First-principles data

Calculations on CaMgNH [I-4m2] with PBE+rVV10L yield a hole effective mass (harmonic mean over directions) of 1.034 m_0.

With LDA, we obtain for Mg2Cd3STe4 [Cm] (-2.4% uniaxial strain along [010], other dimensions held) a hole effective mass (harmonic mean over directions) of 0.494 m_0.

Calculations on MgCd5S6 [P31m] (+1% uniaxial strain parallel to [0001]) with GLLB-SC yield a hole effective mass (harmonic mean over directions) of 0.560 m_0.

With LDA, we obtain for Ge5SiN8 [R-3m] a hole effective mass (harmonic mean over directions) of 0.785 m_0.

Calculations on SnGe4STe4 [R3m] (biaxial ε∥ = +0.75%, (11-20) plane) with rev-vdW-DF2 (remark: doubtful) yield a hole effective mass (harmonic mean over directions) of 0.213 m_0.

With GGA-PBEsol, we obtain for Li2TaNbO6 [R3] (+3% uniaxial strain along [0001]) a hole effective mass (harmonic mean over directions) of 1.799 m_0.

With LAK, we obtain for ScAlN2 [Cm] (-3% uniaxial strain parallel to [001]) a hole effective mass (harmonic mean over directions) of 0.818 m_0.

With GGA-PBEsol, we obtain for Sn3SiGe5C9 [P31m] a hole effective mass (harmonic mean over directions) of 0.371 m_0.

With GGA-PBEsol, we obtain for PbSiS4 [I-4] (pressure: 1.5 GPa) a hole effective mass (harmonic mean over directions) of 0.579 m_0.

With LDA, we obtain for ZrGe2SiO8 [Imm2] (at 4 GPa) a hole effective mass (harmonic mean over directions) of 1.474 m_0.

Calculations on Al3As2Sb [P3m1] with WC yield a hole effective mass (harmonic mean over directions) of 0.314 m_0.

With GGA-PBEsol, we obtain for BaPSe3 [P2_1/c] (lattice fixed to that of BaPS3) a hole effective mass (harmonic mean over directions) of 0.794 m_0.

Calculations on Sr2TiSnO6 [P4/mmm] with GGA-PBEsol (remark: doubtful) yield a hole effective mass (harmonic mean over directions) of 1.082 m_0.

With LDA, we obtain for La3NbO7 [Cmcm] (-2.4% uniaxial strain parallel to [100]) a hole effective mass (harmonic mean over directions) of 2.256 m_0, a ΔE vs. the undeformed cell of 4.565 meV/atom and a uniaxial stress (+ tensile, − compressive) of -4.109 GPa.

Calculations on KPbCO3F [P-6m2] with GLLB-SC yield a hole effective mass (harmonic mean over directions) of 0.800 m_0.

Calculations on NaLiTa2O6 [Pmm2] with LDA (remark: doubtful) yield a hole effective mass (harmonic mean over directions) of 1.691 m_0.